DFT results

triclinic F7OP (space group P-1)
functional: the Bethe-Salpeter equation for an X-ray absorption spectrum (on r2SCAN's bands)
remark: at one of O's 2 sites
BSE-calculated cross-section σ at the first peak of the oxygen K-edge NEXAFS spectrum: 10.09 Mb

triclinic Ag3F10NO (space group P1)
functional: the Bethe-Salpeter equation for an X-ray absorption spectrum (on r2SCAN's bands)
BSE-calculated cross-section σ at the first peak of the oxygen K-edge NEXAFS spectrum: 8.33 Mb

monoclinic F6OW (space group Cm)
functional: the Bethe-Salpeter equation for an X-ray absorption spectrum (on r2SCAN's bands)
BSE-calculated cross-section σ at the first peak of the oxygen K-edge NEXAFS spectrum: 4.05 Mb

monoclinic FO (space group C2)
functional: the Bethe-Salpeter equation for an X-ray absorption spectrum (on r2SCAN's bands)
BSE-calculated cross-section σ at the first peak of the oxygen K-edge NEXAFS spectrum: 7.08 Mb